MgGdFe4 (space group F-43m) by PBEsol (remark: not the ground state) => ΔHf 0.03 eV per atom
MgCuZn2O4 (space group P-42m) by PBEsol (remark: doubtful: it includes the strain energy of another functional's geometry) => ΔHf -1.46 eV per atom
Ta₃Te₄ (space group C2/m) by r2SCAN+SOC (remark: doubtful: it includes the strain energy of another functional's geometry) => ΔHf -0.25 eV per atom
Co₃ZnC (space group Pm-3m) by SevenNet-l3i5 (machine-learned potential) => ΔHf -0.07 eV per atom
TaVS5 (space group P2/m) by SCAN (remark: doubtful: it includes the strain energy of another functional's geometry) => ΔHf -0.60 eV per atom
Pt₂Ni₆GeSi₃ (space group Pm) by SevenNet-l3i5 (machine-learned potential) (remark: doubtful: it relaxed to a cell whose proportions differ from the given one's by over 8%) => ΔHf -0.53 eV per atom
Ge₁₁C (space group P3m1) by r2SCAN => ΔHf 0.23 eV per atom
Al₃B₅N₈ (space group Pmm2) by LDA (remark: doubtful: it includes the strain energy of another functional's geometry) => ΔHf -1.30 eV per atom
Sn₂SiGe₃ (space group P3m1) by PBEsol => ΔHf 0.09 eV per atom
W2Mo2SeTe7 (space group Pm) by PBEsol (remark: doubtful: it includes the strain energy of another functional's geometry) => ΔHf -0.22 eV per atom
Ni₁₂HgAl₃ (space group P4/mmm) by PET-OMat-S (machine-learned potential) => ΔHf -0.26 eV per atom
Ni2ZrGeN4 (space group Cm) by optB88-vdW => ΔHf -0.15 eV per atom
Cs₂HgO₂ (space group I4/mmm) by MACE-MPA-0 (machine-learned potential) => ΔHf -1.14 eV per atom
ScAlO₃ (space group C2/m) by LDA => ΔHf -3.62 eV per atom
InVO₄ (space group I4₁/a) by PBEsol => ΔHf -2.08 eV per atom
Cd5ZnS3Se3 (space group P3m1) by LAK (remark: doubtful: it includes the strain energy of another functional's geometry) => ΔHf -0.87 eV per atom
BaFe2SnO6 (space group R3) by SCAN (remark: doubtful: it includes the strain energy of another functional's geometry) => ΔHf -2.02 eV per atom
TaVS₈ (space group P422) by PBE => ΔHf -0.46 eV per atom
TaCrC₂ (space group R-3m) by SCAN (remark: doubtful: it includes the strain energy of another functional's geometry) => ΔHf -0.32 eV per atom
FeIrNi₂ (space group Fm-3m) by PBE (remark: doubtful) => ΔHf 0.26 eV per atom
Na₂CaSiO₄ (space group I-42m) by r2SCAN+rVV10 (remark: doubtful: it includes the strain energy of another functional's geometry) => ΔHf -2.71 eV per atom
PtPdSi₂ (space group Pmn2₁) by PET-OMat-S (machine-learned potential) => ΔHf -0.61 eV per atom
BaPtSn (space group P-6m2) by MACE-MPA-0 (machine-learned potential) => ΔHf -0.77 eV per atom
RbPdNiF₅ (space group Imma) by PBE+U => ΔHf -2.26 eV per atom
HfMn₆Ga₄Al₂ (space group Immm) by PBE => ΔHf -0.20 eV per atom
LiAgClBr (space group P4/mmm) by PBE => ΔHf -1.04 eV per atom
Pd₂Ni₂SiGe₃ (space group Pm) by PBE => ΔHf -0.39 eV per atom
SnGe3S4 (space group Cmmm) by PBEsol => ΔHf -0.32 eV per atom
In2CuSn (space group Fm-3m) by MS2 (remark: doubtful: it includes the strain energy of another functional's geometry) => ΔHf 0.24 eV per atom
SnBiBr (space group P3m1) by r2SCAN+rVV10 => ΔHf -0.22 eV per atom
FePtNi (space group Imm2) by WC (remark: doubtful: it includes the strain energy of another functional's geometry) => ΔHf -0.16 eV per atom
SnHgSe₂ (space group R-3m) by PBE => ΔHf -0.24 eV per atom